First-principles data

α-quartz SiO2 [P3221], S on O's site next to Zr on Si's site, charge +1, spin 1/2, about C1 symmetry, nucleus: Si with 3 O at 1.60 Å and 1 S at 2.13 Å, 2.13 Å from the atom with the most spin by HSE06 → net spin on the atom (in its Voronoi cell) 0.008 electrons, net s spin on the atom (in its PAW sphere) -0.003 electrons, net p spin on the atom (in its PAW sphere) -0.005 electrons, net d spin on the atom (in its PAW sphere) 0.002 electrons
ZB ZnS(110) at a coverage of 1 H₂S per top-layer Zn (2/3 as H₂S*, 1/3 as SH* + H*), gain peak (mostly the S-H stretch of hydrogen-bonded SH2 bonded to Zn; the higher in wavenumber of 2 such) in the infrared difference spectrum (after less before, reacting groups only, field normal to the surface, 20 cm-1 line width) of the step S-H* + MoO2Cl2 → S-MoO2Cl* + HCl, supercell cross-section 1.2 nm² by r²SCAN+rVV10 (remark: the product may have lower forms) → harmonic wavenumber 2546 cm-1
excess chlorine atom in a-Ti₄₂C₁₇N₄₁, averaged over cells, 50% occupancy of the most stable site in equilibrium with ideal Cl₂ gas by RPBE on rescaled r²SCAN geometries (remark: not checked against measurements; a site's energy may be too low, if the glass itself settled; a most stable site has a host atom moved to another place, and a lower one may have been missed; a learned potential made the glass) → log10 of the gas pressure in bar (25 °C) -19.1, log10 of the gas pressure in bar (100 °C) -13.5, log10 of the gas pressure in bar (400 °C) -3.6
Ir(CH₂CHCH₂)₃* → Ir(CH₂CHCH₂)₂* + CH₂CHCH₂* on Ir(211) with 2.2 CH₂CHCH₂/nm² preadsorbed, cell cross-section 1.82 nm^2 by rev-vdW-DF2 (remark: this method missed its lab check on clean surfaces' barriers) → activation barrier from the adsorbed reactant 0.39 eV, energy of the transition state relative to the gas-phase reactant -2.29 eV, energy of the transition state less that on the clean surface, both relative to the gas 3.02 eV